DFT results

Al2Pt in Fm-3m, suspended 0.46 nm diameter [110]-oriented nanowire, Al3Pt per period, 4 atoms in total by DFT (r2SCAN) → share of the bulk's bonds lost in the ideal cut (bonds of up to 3.07 Å) 58 %, share of undercoordinated atoms in the ideal cut 100 %
TaC in Fm-3m, suspended 0.76 nm diameter [100]-oriented nanowire, Ta9C9 per period, 18 atoms in total by DFT (r2SCAN) → share of the bulk's bonds lost in the ideal cut (bonds of up to 2.68 Å) 22 %, share of undercoordinated atoms in the ideal cut 89 %